[LDA] titanium(III) phosphide (TiP) (P63/mmc), (11-20) face, film thickness 5.2 Å: mean density of states in a window of roughly ±0.2 eV centred on E_F = 0.616 states/eV per atom
[SCAN] CuSn4 (Ccce) (remark: doubtful: it includes the strain energy of another functional's geometry): ΔE_f = 0.08 eV per atom